First-principles data

When F5SbSn [P1] is calculated with OFR2, the calculated smallest valence-to-conduction band gap at the same k-point is 3.823 eV.

When C4Nb6TaV [P3m1] is calculated with PET-OMAD-S (machine-learned potential), the heat of formation is -0.54 eV/atom.

When C18H12N4 [P-1] (pressure: 0.5 GPa) is calculated with PBEsol+D3(BJ) (remark: doubtful), the mh* (harmonic average over directions) is 0.815 m0.

When CoFeSi [Pnma] ((010) biaxial strain, ε = +1.2%) is calculated with N12, the DOS within ~0.4 eV of EF is 1.194 states/eV per atom, the spin polarization near EF is -29.16 % and the maximum local spin moment is 1.402 Bohr magnetons.

We ran r²SCAN+D3(BJ) on F6H8N2Ti [P-3m1] (pressure: 3 GPa) and found that its calculated smallest valence-to-conduction band gap at the same k-point is 5.507 eV.

We ran DFT (PBEsol) on CoHf3SSeTi3 [P-6] and found that its average volume per atom is 15.9 A^3/atom.

When BiTh [R-3m] (uniaxial ε_[0001] = +2%, ε⊥ = 0) is calculated with OFR2, the DOS within ~0.2 eV of EF is 1.060 states/eV per atom and the mean Fermi velocity ⟨vF⟩ is 5.487 10⁵ m/s.

When Fe3MnNi3 [R3m] is calculated with r2SCAN meta-GGA (remark: doubtful), the average volume per atom is 11.7 A^3/atom.